Formula	Space group	System	Functional	Remark	Smallest-magnitude principal value of the ⁹¹Zr hyperfine tensor [MHz]	Zirconium-91 principal hyperfine coupling (intermediate in magnitude) [MHz]	Largest-magnitude principal value of the ⁹¹Zr hyperfine tensor [MHz]
monoclinic zirconium(IV) oxide	-	Si–Sr complex (Si_Zr–Sr_Zr), charge -1, spin 1/2, about C1 symmetry, nucleus: Zr with 7 O at 2.08 to 2.27 Å, 2.27 Å from the atom with the most spin	hybrid DFT (HSE06)	this charge is never the stable one; the isotropic part is numerically unsure by about 3 MHz; the isotropic part lacks core polarization	9.88	10.8	11.4
HfZrO4	Pc	La on Hf's site next to Mg on Hf's site, polar orthorhombic phase, Hf and Zr in alternate (001) planes, charge 0, spin 1/2, about C1 symmetry, nucleus: Zr with 7 O at 2.04 to 2.30 Å, 2.1 Å from the atom with the most spin	hybrid DFT (HSE06)	a lower, rearranged state exists; the isotropic part is numerically unsure by about 3 MHz; the isotropic part lacks core polarization	8.01	9.10	10.3